{"formula": "Ca2Au3InGa4", "sg": "P-4m2, tetragonal", "case": "point defect Cd_Ga (site 1 of 3), dopant: Cd, 12.5%", "xc": "HISS", "density of states within about 0.4 eV of the Fermi energy [states/eV per atom]": 0.342}
{"formula": "Ca2Pt7CuP3", "sg": "I-4m2, tetragonal", "case": "neutral point defect H_i, 26 atoms/cell", "xc": "DFT (r2SCAN)", "density of states within about 0.4 eV of the Fermi energy [states/eV per atom]": 0.410}